First-principles data

r²SCAN gives R8 Ge in R3̄ (remark: doubtful: it includes the strain energy of another functional's geometry) an energy relative to the lonsdaleite structure of 154.2 meV/atom.